DFT results

formula; symmetry; system; method; remark; ⁶⁹Ga nuclear quadrupole coupling eQV_zz/h [MHz]; η; integrated spin magnetization in the atom's Voronoi volume [electrons]; site-projected net spin of s character (PAW sphere) [electrons]; site-projected net spin of p character (PAW sphere) [electrons]; d-projected spin magnetization within the atom's PAW sphere [electrons]
wurtzite gallium mononitride; P6₃mc; V_{Ga}-Hᵢ pair, charge +1, spin 3/2, about Cs symmetry, nucleus: Ga with 4 N at 1.93 to 1.95 Å, 1.94 Å from the atom with the most spin, mean of 2 alike; HSE06; "a state with opposed spins is lower; the ground state is unsure"; 12.8; 0.10; -0.005; -0.006; -0.011; 0.009